We ran r2SCAN+rVV10 on a C atom (in C8H22N2Si; bonded to 3 C and N; C-C 1.52 to 1.53 Å, C-N 1.54 Å) of reacted SiH2(NHtBu)2 (turned into C8H23N2Si (with H from the slab, on Ru)) on H-covered Ru(0001) (θ = 1 ML, fcc sites) (surface coverage 0.63 nm⁻²) (remark: other products may be lower) and found that its height above the topmost non-hydrogen atom of the adsorbate-free surface is 4.2 Å.
We ran r2SCAN+rVV10 on a Cl atom (bonded to Mo; Cl-Mo 2.28 Å) of intact adsorbed MoO2Cl2 on pristine InP (110) facet (surface coverage 0.68 nm⁻²) and found that its height above the topmost non-hydrogen atom of the adsorbate-free surface is 3.7 Å.
We ran r2SCAN+rVV10 on an F atom (bonded to W; F-W 1.85 Å) of intact adsorbed WF6 on clean monoclinic ZrO2(-111) surface (surface coverage 0.75 nm⁻²) (remark: at best metastable, as a reacted form is lower) and found that its height above the topmost non-hydrogen atom of the adsorbate-free surface is 3.0 Å.
When a C atom (bonded to N and 3 C; C-N 1.50 Å, C-C 1.53 Å) of intact adsorbed W(NtBu)2(NMe2)2 on bare β-Si3N4(0001) (coverage 0.67 per nm²) is calculated with r2SCAN+rVV10 (remark: the surface is metastable, as it has a lower form; partly dissociated, with a bond stretched by over 18%), the height above the topmost non-hydrogen atom of the adsorbate-free surface is 2.6 Å.